First-principles data

crystal  space group  system  functional  remark  result
Al3 Co3 Nb1 Ta1  No. 99  -  MACE-MPA-0 (machine-learned potential)  -  elastic constant C44 93.40 GPa; Poisson's ratio (Hill average) 0.319; longitudinal speed of sound in a polycrystal 5.751 km/s; transverse speed of sound in a polycrystal 2.968 km/s; elastic Debye temperature 411.1 K
Ag3 V1  No. 139  -  r2SCAN  not the ground state  density of states within about 0.2 eV of the Fermi level 0.754 states/eV per atom; mean Fermi velocity 3.087 10⁵ m/s; spin polarisation near the Fermi level 46.18 %; largest spin moment on one atom 2.864 μB; orbital moment of the most magnetic element -0.034 μB
S5 Ta1 Te3 W3  No. 156  -  HSE06+D3(BJ)  -  density of states within about 0.4 eV of the Fermi level 0.169 states/eV per atom
I2 O2 Sr2 Zn1  No. 12  -  PBEsol  doubtful  hole mass (harmonic mean over directions) 0.764 m_e
ordered GaTe0.5S0.5  No. 164  -  BEEF-vdW  -  volume 28.6 Å³/atom
Pd1 Si3 Zr1  No. 10  -  PET-OMat-S (machine-learned potential)  without LO-TO splitting  top optical phonon 457 cm-1
Ga1 Hf4 N2 Tl1  No. 187  -  PET-OMat-S (machine-learned potential)  -  energy of formation -1.04 eV/atom
Co1 Sc2 Ta1  No. 44  -  r2SCAN+rVV10  -  density of states within about 0.2 eV of the Fermi level 0.713 states/eV per atom; mean Fermi velocity 3.081 10⁵ m/s
Ni2SiO4 spinel  -  -1.5% uniaxial strain along [111], other dimensions held  PBEsol  doubtful: two programs disagree under PBEsol  calculated band gap 0.75 eV
Be4 S5 Zn1  No. 119  -  r2SCAN  -  calculated band gap 3.45 eV
Mg3 Te7 Zn4  No. 8  on the lattice of Cd3Zn4Te7  M05-2X  -  calculated band gap 4.70 eV
As1 Fr1 K1 Na1  No. 164  -  HSE06  -  volume 41.7 Å³/atom
Ca3 Fe1 N3  No. 63  -  r2SCAN  doubtful: it includes the strain energy of another functional's geometry  energy of formation -0.93 eV/atom
Li3 S4 Sb1  No. 139  at 1.5 GPa  r2SCAN+D4  doubtful: the average over energy may be far from the value at the Fermi level itself, and can even change the other way  density of states within about 0.2 eV of the Fermi level 0.463 states/eV per atom
SnMg5Se4Te2  P3m1  -  HSE06  -  energy of formation -1.06 eV/atom
Ag1 Co3 In2 Sn2  No. 160  -  r2SCAN  -  volume 17.5 Å³/atom
Hf2Nb2Ge3  C2/m  -  LDA  -  density of states within about 0.2 eV of the Fermi level 0.395 states/eV per atom
Be1 Mg3 S2 Se2  No. 160  -2.25% biaxial strain in the (10-10) plane  HSE06  -  volume 22.7 Å³/atom
Au1 Sb1 Te2  No. 65  -  WC  -  density of states within about 0.2 eV of the Fermi level 0.469 states/eV per atom; shear modulus (Hill average) 24.52 GPa; Young's modulus (Hill average) 66.58 GPa; Poisson's ratio (Hill average) 0.357; longitudinal speed of sound in a polycrystal 3.503 km/s; transverse speed of sound in a polycrystal 1.650 km/s
Mg1 Te4 Y2  No. 166  -  PET-MAD-S 1.6+D3(BJ) (machine-learned potential)  -  elastic constant C44 11.43 GPa; Poisson's ratio (Hill average) 0.245
Fe1 Rh4  No. 166  at 8 GPa  r2SCAN  doubtful  volume 13.1 Å³/atom
Cd1 Cu4 O5  No. 139  -  SevenNet-0 (machine-learned potential)  -  volume 10.5 Å³/atom
Be3 S6 Se1 Zn4  No. 160  -  PET-OMat-S (machine-learned potential)  -  elastic constant C44 35.47 GPa; Poisson's ratio (Hill average) 0.271; longitudinal speed of sound in a polycrystal 5.924 km/s; transverse speed of sound in a polycrystal 3.320 km/s; elastic Debye temperature 418.7 K
KAlS2  C2  -  HSE06  -  energy of formation -1.40 eV/atom